DFT results

| Compound | Symmetry | Case | Functional | Remark | Result |
|---|---|---|---|---|---|
| HfO₄Sn | R-3m | - | vdW-DF-cx | doubtful: it includes the strain energy of another functional's geometry | formation energy per atom -2.7 eV/atom |
| Al₂HfO₆Sr | R32 | at 16 GPa | DFT-LDA | doubtful | mh* (harmonic average over directions) 1.064 m₀ |
| NbO₆RuSr₂ | I4/m | - | DFT (PBEsol) | - | maximum site-projected spin moment 0.744 Bohr magnetons |
| ordered In₀.₇₅Ga₀.₂₅Sb | P-43m | - | MACE-MPA-0 (machine-learned potential) | - | GH 19.07 GPa; aggregate Young's modulus Y (VRH) 49.83 GPa; C11 57.87 GPa; C12 35.54 GPa; C44 27.29 GPa; VRH Poisson's ratio 0.307 |